Computed values

| Formula | Space group | System | Theory | V/N [Å³ per atom] |
|---|---|---|---|---|
| tetragonal InAlPSb | P-4m2, no. 115 | - | PBEsol | 27.0 |
| orthorhombic SbAl4PAs4 | Imm2, no. 44 | 8 GPa | GFN1-xTB (tight binding) | 20.9 |
| monoclinic CsTaAs2O8 | C2/m, no. 12 | (010) plane strained biaxially by -1% | PBEsol | 17.7 |
| Zr4S6SeTe | P3m1 | - | rev-vdW-DF2 | 23.6 |